Simulation summary

When the (001) surface of ordered ReGa0.5Al0.5 (No. 99) is calculated with r²SCAN, the γ_surf is 1.70 J m⁻². We ran r²SCAN on the (01-12) surface of K4Li3Tl2Ga3F18 (No. 164) and found that its γ_surf is 0.43 J m⁻². When the (012) surface of Os4ZnAl6Si (No. 4) is calculated with r²SCAN (remark: may be polar), the γ_surf is 2.23 J m⁻². When the (21-1) surface of Ca8Hf3GeO16 (No. 11) is calculated with r²SCAN, the γ_surf is 0.91 J m⁻². We ran r²SCAN on the (10-10) surface of Ru5Si (No. 189) and found that its γ_surf is 2.56 J m⁻². We ran r2SCAN+rVV10 on the (10-1) surface of La2AcWO6Cl3 (No. 11) and found that its γ_surf is 0.67 J m⁻². We ran r²SCAN on the (102) surface of Be2GeSiAs4 (No. 82) and found that its γ_surf is 1.00 J m⁻². We ran r²SCAN on the (210) surface of MgRhSn2 (No. 62) and found that its γ_surf is 0.71 J m⁻². We ran r²SCAN on the (11-20) surface of AlV3O6 (No. 148) (remark: may be polar) and found that its γ_surf is 1.46 J m⁻². We ran r²SCAN on the (401) surface of monoclinic Lu2O3 and found that its γ_surf is 1.17 J m⁻². We ran r2SCAN+rVV10 on the (120) surface of Li3Ni2ZnAs3 (No. 38) (no spin) and found that its γ_surf is 1.01 J m⁻². We ran r²SCAN on the (110) surface of Ti2Fe4SnSi (P4/mmm) and found that its γ_surf is 2.26 J m⁻². When the (101) surface of CaMnO3 (No. 62) is calculated with r²SCAN (remark: may be polar), the γ_surf is 1.44 J m⁻². When the (010) surface of Ni3GaGe2Si3 (No. 44) (no spin) is calculated with r²SCAN, the γ_surf is 1.09 J m⁻². We ran r²SCAN on the (100) surface of MnNi2Pt3 (No. 47) and found that its γ_surf is 2.15 J m⁻². We ran r²SCAN on the (100) surface of Mo6ZnP (No. 200) and found that its γ_surf is 2.66 J m⁻². When the (111) surface of Co2FeSi (No. 216) is calculated with r²SCAN, the γ_surf is 2.33 J m⁻². We ran r²SCAN on the (010) surface of Sc2TiB5 (Cmcm) and found that its γ_surf is 2.19 J m⁻². When the (01-11) surface of Au5Bi2Sb4 (No. 164) is calculated with r2SCAN+D4, the γ_surf is 0.57 J m⁻². We ran r²SCAN on the (01-1) surface of AgBi4ReO10 (No. 2) (remark: perhaps lowered by a distortion) and found that its γ_surf is 0.30 J m⁻². We ran r²SCAN on the (100) surface of Sr3Pt2O7 (No. 36) and found that its γ_surf is 0.65 J m⁻². We ran r²SCAN on the (301) surface of CuZnPS4 (No. 82) and found that its γ_surf is 0.35 J m⁻². We ran r²SCAN on the (501) surface of HfSnO4 (P2/m) and found that its γ_surf is 1.22 J m⁻². We ran r²SCAN on the (130) surface of Mg2SiO4 (No. 36) and found that its γ_surf is 0.88 J m⁻².